* clean Cu(111) vs. amorphous SiO2 with 4.1 OH/nm², initial uptake of (cyclopentadienyl)trimethoxohafnium with no inhibitor, precursor at 10 Pa: transition-state theory on rev-vdW-DF2//r²SCAN+rVV10 (no better than guessing on published processes) (remark: this method missed its lab check on sticking probabilities; first steps on ideal surfaces, not a film's selectivity; one patch of a glass that a learned potential made; the limits are for a further step that takes 1 s or no time; the slab has a lower form; this approach missed its lab check on selectivity) lower limit of log10 r_uptake(Cu(111)) − log10 r_uptake(SiO2) at 350 °C -7.0